TiVO4 [I-4m2], started as F222 by r²SCAN+D3(BJ)-ATM (remark: doubtful: it includes the strain energy of another functional's geometry) => energy difference ΔE with respect to the I-4m2 phase 0.01 meV/atom
tetragonal In6P5As [No. 115] by GGA-PBEsol => formation enthalpy -0.20 eV atom⁻¹
ferruccite (sodium fluoroborate) [No. 63], -0.5% (100) biaxial strain by GGA-PBEsol => calculated E_g^dir 8.302 eV
alpha-Zr [P63/mmc] by PW91+SOC (remark: doubtful) => average Fermi velocity 2.882 10⁵ m/s
rhombohedral LaAlSc2O6 [No. 155] by MACE-MPA-0 (machine-learned potential) => formation enthalpy -3.33 eV atom⁻¹
tetragonal Sr2FeGe2O7 [No. 113] by r²SCAN => net magnetic moment μ 0.00 Bohr magnetons per atom
hexagonal Li2AuP [No. 194], +2.4% (0001) biaxial strain by MACE-MPA-0 (machine-learned potential) (remark: without LO-TO splitting) => highest phonon wavenumber at q = 0 (without LO–TO splitting) 395 cm⁻¹
Zr2Cd [I4/mmm] by PET-OMat-S (machine-learned potential) => formation enthalpy -0.12 eV atom⁻¹